Calculated properties

r2SCAN predicts that an O atom (bonded to 3 In at 2.11 to 2.13 Å) in a-InGaZnO4 at a low density of 5.53 g/cm³ (non-defective cell, melt-quench realization 7) (remark: such values missed their lab check; a learned potential made the glass) has an electric quadrupole coupling constant C_Q of the O-17 nucleus of 5.34 MHz and a quadrupole asymmetry parameter η of 0.39.